## rhombohedral MoSiC2 (space group R3m)
r2SCAN+SOC results
formation energy: 0.22 eV per atom

## Mg2C3 (space group C2/m), +1.5% biaxial strain in the (100) plane
HSE06 results
remark: without LO-TO splitting
ω_max(Γ): 1740 1/cm

## tetragonal InAlSb2 (space group P-4m2), at 3 gigapascals
TASK results
calculated Eg: 1.43 eV

## monoclinic Li2ZnThTe4 (space group P2/m)
r2SCAN results
calculated Eg: 0.82 eV

## monoclinic Cs2KRbAu2P2 (space group Pm)
SevenNet-l3i5 (machine-learned potential) results
volume: 34.1 Å^3/atom

## VNbMoP3 (space group R3), -0.8% biaxial strain in the (0001) plane
r2SCAN+D3(BJ)-ATM results
density of states within about 0.2 eV of the Fermi energy: 0.486 states/eV per atom
strain energy: 1.755 meV per atom
average in-plane stress (tensile positive): -2.358 GPa

## orthorhombic GeSi11 (space group Pmm2)
LDA results
formation energy: 0.01 eV per atom

## orthorhombic In3AlNAs3 (space group Pmm2), at 2 gigapascals
PBEsol+D3(BJ) results
density of states within about 0.2 eV of the Fermi energy: 0.039 states/eV per atom

## orthorhombic Ta2GeSi3 (space group Amm2)
r2SCAN results
volumetric mass density: 9.635 g/cm³
avg. NN distance rNN: 2.693 Å
a: 4.664 Å
b-axis lattice constant: 4.665 Å
unit-cell edge length c: 8.218 Å
Ta-site bond length averaged over the 10 nearest neighbours: 2.712 Å

## tetragonal ScInAl2N4 (space group P-4m2), +2.4% biaxial strain parallel to (100)
r2SCAN results
remark: without LO-TO splitting
ω_max(Γ): 737 1/cm

## rhombohedral CaLaSbTe (space group R3m)
r2SCAN results
hole effective mass (harmonic mean over directions): 0.531 m_0

## monoclinic CdHgZn3S3Te2 (space group Cm)
Stillinger-Weber (force field) results
bulk modulus B: 76 GPa

## rhombohedral NaLiSn2Br6 (space group R3)
MS0 results
formation energy: -1.17 eV per atom

## tetragonal In4GeBi2S (space group I-42m)
PET-MAD-S 1.6 (machine-learned potential) results
formation energy: -0.15 eV per atom

## Pt2CuAl (space group Cmmm)
HSE06 results
remark: without LO-TO splitting
ω_max(Γ): 264 1/cm

## Al2Tl2TeSe3 (space group P3m1)
PBEsol results
bulk modulus B: 49 GPa

## tetragonal Cu2InGa (space group P4/mmm), at the lattice parameters of Ir2InGa
optPBE-vdW results
calculated Eg: 0.00 eV

## monoclinic SiGeO4 (space group Cc), -0.8% biaxial strain parallel to (001)
HSE06 results
calculated Eg (direct): 6.694 eV

## triclinic Hf3SeS4Te (space group P1)
PET-OMat-S+D3(BJ) (machine-learned potential) results
volume: 23.7 Å^3/atom

## rhombohedral Y2ZnGeO6 (space group R-3)
HSE06 results
me*: 0.46 m_0

## tetragonal ZnNiGaAl (space group P4mm)
r2SCAN results
density of states within about 0.2 eV of the Fermi energy: 0.292 states/eV per atom
mean magnitude of the group velocity on the Fermi surface: 7.628 10⁵ m/s
unscreened plasma energy averaged over polarisation directions: 6.632 eV
in-plane Drude plasma frequency: 7.240 eV
intraband plasma frequency ωp (E ∥ c): 5.208 eV
⟨ρλ⟩ (orientational average): 10.01 10⁻¹⁶ Ω m²

## La3InO (space group P4/mmm)
vdW-DF-cx results
volume: 25.4 Å^3/atom

## monoclinic IrSnTe4 (space group C2/m), ε_[001] = +3%, uniaxial
r2SCAN results
remark: without LO-TO splitting
ω_max(Γ): 164 1/cm

## monoclinic Cs2NaRhI4Br2 (space group C2/m), at the lattice parameters of Rb2NaRhI4Br2
HSE06 results
calculated Eg: 2.24 eV